Calculated properties

* MoP in #187, free-standing 3.02 nm thick (0001) film, thickness 19 atomic layers, two Mo-terminated surfaces, plus an ordered top-side N adlayer, areal density 5.5 at./nm²: r2SCAN N height above the topmost atom of the film 0.94 Å, shortest N(ads)–Mo interatomic distance 1.94 Å
* TiSi<sub>2</sub> in #70, free-standing 0.87 nm thick (111) film, a < b < c setting, 14 atomic layers, Si-terminated on both faces with the cut 0.28 Å above the next Si layer, ordered N adlayer of 4.4 atoms/nm² on the top face: r2SCAN N height above the topmost atom of the film -0.12 Å, shortest N(ads)–Si interatomic distance 1.72 Å, shortest N(ads)–Ti interatomic distance 2.01 Å